Calculated properties

| Formula | Space group | System | Functional | Result |
|---|---|---|---|---|
| ZrNbSnS₆ | P3̄1c | - | r²SCAN+D3(BJ) | average volume per atom 22.2 Å³/atom |
| Ba₂SrSn₂O₇ | I4/mmm | under 10 GPa | HSE06 | calculated energy band gap 4.55 eV |